DFT results

With r²SCAN, we obtain for ordered Ra2SrSe1.5S1.5 [C2, monoclinic] (remark: doubtful) an orientationally averaged effective hole mass (harmonic average) of 0.589 m_0.